Calculated properties

- RuAl (ruthenium aluminide) (space group Pm-3m), Ir impurity, rich limits from the elemental reference phases or the onset of spontaneous vacancy formation, neglecting secondary compound phases: optB86b-vdW on r2SCAN geometries (remark: the same calculation in r2SCAN missed its lab check) equilibrium activation energy of diffusion by Ru vacancies, from its most stable site (Ru-rich) 4.17 eV, equilibrium activation energy of diffusion by Ru vacancies, from its most stable site (Al-rich) 2.91 eV
- Ru2Al3 (space group I4/mmm), Mn impurity, rich limits from the elemental reference phases or the onset of spontaneous vacancy formation, neglecting secondary compound phases: PBEsol on r2SCAN geometries (remark: the same calculation in r2SCAN missed its lab check; this route is in doubt) equilibrium activation energy of diffusion by Ru vacancies, from its most stable site (Ru-rich) 6.58 eV, equilibrium activation energy of diffusion by Al vacancies, from its most stable site (Ru-rich) 2.87 eV, equilibrium activation energy of diffusion by Ru vacancies, from its most stable site (Al-rich) 3.94 eV, equilibrium activation energy of diffusion by Al vacancies, from its most stable site (Al-rich) 5.82 eV